The (V_N–Sc_Ga) defect complex in GaN (net spin 0 μB at charge +3 and 1 μB at charge +2, in a metastable form at charge +3) was studied in HSE06 (remark: the pair isn't bound at some charges; such values missed their lab check), where its relaxation energy (charge +3, from the geometry of charge +2) equals 0.67 eV, its Huang Rhys factor (charge +3, from the geometry of charge +2) equals 28, its effective phonon energy (charge +3, along the +3/+2 configuration coordinate) equals 20 meV, its relaxation energy (charge +2, from the geometry of charge +3) equals 0.76 eV, its Huang Rhys factor (charge +2, from the geometry of charge +3) equals 30 and its effective phonon energy (charge +2, along the +3/+2 configuration coordinate) equals 22 meV.
An O atom (bonded to 2 In, 1 Ga and 1 Zn; 3.41 Å from the defect) at an O vacancy holding one H (charge -1; as H on metal; the missing O was bonded to 1 Ga and 3 Zn; nearest metals Zn at 2.0 Å, Ga at 2.0 Å, In at 2.1 Å, Zn at 2.8 Å and Ga at 2.9 Å) in amorphous InGaZnO4 (cooled at 3 K/ps) was studied in LAK on r2SCAN geometries (remark: such values missed their lab check; a learned potential made the glass; metals trap two of the electrons, and in HSE06 such forms are almost never as stable as charge +1), where its quadrupole coupling C_Q of ¹⁷O equals 1.99 MHz.
the reaction HI* + Br* → HBr* + I* on Mo(110) precovered with 6.2 I per nm² (1.12 nm² cell) was studied in r2SCAN+rVV10//rev-vdW-DF2 (remark: the same calculation in rev-vdW-DF2 missed its lab check on clean surfaces' barriers; only an estimate, as no saddle converged), where its activation barrier from the separately adsorbed reactants equals 1.71 eV, its reverse activation barrier from the separately adsorbed products equals 1.73 eV and its energy of the transition state less that on the clean surface, both relative to the gas equals 2.87 eV.
monoclinic CuF₂ in P2₁/c, monoclinic was studied in r2SCAN+rVV10//rev-vdW-DF2 (remark: not checked against measurements; open d shells are described poorly without a U), where its harmonic free energy of formation at 200 °C (from solid Cu and F2 gas at 1 bar) equals -1.606 eV/atom, its harmonic free energy of formation at 300 °C (from solid Cu and F2 gas at 1 bar) equals -1.554 eV/atom and its harmonic free energy of formation at 400 °C (from solid Cu and F2 gas at 1 bar) equals -1.503 eV/atom.
Within r2SCAN, an additional Cu atom in phosphosilicate glass (PSG) containing one P atom for every eight Si atoms (mean over cells' lowest sites) (remark: not checked against measurements; the glass is a bond-switching model) is found to have a transition level above valence band (+2/+1) of 0.42 eV and a transition level above valence band (+1/-1) of 3.61 eV.
polar orthorhombic (Pca21) ZrO2 with La on 12.5% of the cation sites and Nb on 12.5% of the cation sites (stress-free, one quasi-random Zr24La4Nb4O64 cell) was studied in PBEsol (remark: not checked against measurements; the polar phase is strongly distorted), where its mean optical permittivity equals 5.55.
A Zn atom (bonded to 5 O; 3.55 Å from the defect) at an O vacancy holding one H (charge -1; as H on metal; the missing O was bonded to 3 In and 1 Zn; nearest metals In at 1.9 Å, Zn at 2.3 Å, In at 2.3 Å, In at 2.5 Å and In at 3.7 Å) in amorphous mixed oxide of indium, gallium and zinc in the atomic proportions 5:1:3 was studied in r2SCAN (remark: not checked against measurements; a learned potential made the glass; it may ionize in a larger cell; metals trap two of the electrons, and in HSE06 such forms are almost never as stable as charge +1; without the cell's charged background, about 0.2 eV higher per unit of positive charge; with the core hole its sign may differ), where its initial-state Zn 1s binding-energy shift (relative to its element's mean in the defect-free film) equals -0.64 eV and its initial-state Zn 1s binding-energy shift (relative to the same atom without the defect) equals -0.08 eV.
Within r2SCAN, Zn_Al at the Σ5 (310)[001] STGB of CsCl-type RuAl (substituting on the most open Al site, one solute atom per 0.84 nm²) (remark: not checked against measurements) is found to have a segregation energy from a substitutional site in bulk RuAl (negative if bound) of -0.69 eV.
Cu(100), with half a layer of Cl in fourfold hollows (c(2×2)) was studied in RPBE on r2SCAN+rVV10 geometries, where its work function equals 5.09 eV.
a free-standing (011) slab of monoclinic (P21/c) Hf₀.₅Zr₀.₅O₂ with 8 cation layers (Hf and Zr in alternate planes, with 3 × (O replaced by 2 F) on each face per 38 Å² cell) was studied in PBEsol on r2SCAN+rVV10 geometries (remark: not checked against measurements), where its surface energy (mean of both faces, relative to the crystal and free HF and H2O at 0 K) equals -0.69 J/m², its energy relative to the bulk monoclinic (P21/c) phase and free HF and H2O at 0 K equals -201.5 meV per cation, its energy change from the bare film (per O replaced by 2 F, taking up HF and giving off H2O, negative if favorable) equals -1.757 eV and its magnitude of the difference between its faces' vacuum levels equals 0.05 eV.
an isolated pair of neutral Ca and Se atoms (lowest electronic state found, classical scattering by the repulsive part of the potential, by centre-of-mass energy) was studied in scalar-relativistic LDA (remark: not checked against measurements), where its momentum-transfer cross section (at 100 eV) equals 3.97 Å², its momentum-transfer cross section (at 300 eV) equals 2.35 Å², its momentum-transfer cross section (at 1000 eV) equals 1.15 Å² and its momentum-transfer cross section (at 3000 eV) equals 0.565 Å².
Within r2SCAN+rVV10//rev-vdW-DF2, I loss from Ta(NH₂)I₃* to give Ta(NH₂)I₂* and I* on the N-terminated (101̄1) facet of epsilon-TaN (remark: the same calculation in rev-vdW-DF2 missed its lab check; further bonds break past the saddle) is found to have an activation barrier from the adsorbed reactant of 0.03 eV.
Within PBEsol, HfO₂ in the polar orthorhombic Pca2_1 phase ((011) film at +3% biaxial strain, single domain, axis 1 the long one and 3 along the polarization as counted from fluorite) (remark: not checked against measurements) is found to have a piezoelectric constant e33 of -2.04 C/m², a piezoelectric constant e31 of -4.10 C/m², a piezoelectric constant e32 of -2.17 C/m², a piezoelectric constant e15 of -0.76 C/m² and a piezoelectric constant e24 of 0.52 C/m².
the gas-phase reaction Zn(vinyl)2 → ZnH(vinyl) + C2H2 was studied in transition-state theory on ωB97M-V//PBE0-D3(BJ) (remark: not checked against measurements), where its log10 of the high-pressure rate constant in s⁻¹ (200 °C) equals -13.1, its log10 of the high-pressure rate constant in s⁻¹ (300 °C) equals -8.5 and its log10 of the high-pressure rate constant in s⁻¹ (400 °C) equals -5.2.
Within PBE0-D3(BJ)//ωB97X-D3(BJ), the gas-phase dissociation MeCH=NH → CH3CNH + H (parent molecule: ethanimine) (remark: not checked against measurements) is found to have a bond dissociation energy at 0 K of 3.89 eV.
the gas-phase dissociative ionization e⁻ + GeH3(OtBu) → GeH3 + OtBu⁺ (rearranged) + 2 e⁻ was studied in B2GP-PLYP-D3(BJ)//ωB97X-D3(BJ) (remark: not checked against measurements), where its thermochemical threshold energy at 0 K equals 9.64 eV.